Ca3H2F4 [P-3m1], La on Ca's site | the study of a defect in HSE06 (on r2SCAN+rVV10's structures) | dopant donor level below the conduction-band bottom, by HSE06: 1.53 eV | defect's acceptor level by HSE06, above the valence-band top: 5.38 eV | defect's deepest level by HSE06, from the nearer band edge: 1.53 eV
scheelite-type silver pertechnetate [#88], F incorporated on the O sublattice (F_O) | the study of a defect in HSE06 (on r2SCAN's structures) | dopant donor level below the conduction-band bottom, by HSE06: 1.04 eV | defect's deepest level by HSE06, from the nearer band edge: 1.04 eV
calcite-type gallium borate [#167], F incorporated on the O sublattice (F_O) | the study of a defect in HSE06 (on r2SCAN's structures) | dopant donor level below the conduction-band bottom, by HSE06: 0.31 eV | defect's acceptor level by HSE06, above the valence-band top: 5.95 eV | defect's deepest level by HSE06, from the nearer band edge: 0.31 eV